Computed values

1. pristine RuAl (110) facet, C atom (in C11H22HfN3; bonded to H and 2 C, and to Al and Ru of the surface) of reacted HfCp(NMe2)3 (split into C11H22HfN3 (on Al and Ru) and H (on Ru)), adsorbed at an areal density of 1.00/nm²: PBEsol ΔSCF on r²SCAN+rVV10 geometries (remark: not checked against measurements; other products may be lower) core-level C 1s binding-energy shift (relative to C bonded to H, 2 C and Hf in gaseous HfCp(NMe2)3, after adding the adsorbate-free surface's work function) -0.62 eV
2. adsorbed BCl3 on bare Rh(111), non-dissociative adsorption, θ = 1.01 nm⁻²: vdW-DF2 (remark: at best metastable, as a reacted form is lower in r2SCAN+rVV10) min. d(B–Rh), adsorbate B to surface Rh 2.11 Å